{"formula": "InSbTe3", "sg": "R3m, no. 160", "xc": "HSE06, on the structure from r2SCAN+rVV10", "electronic contribution to the relative permittivity at the HSE06 level": 13.91}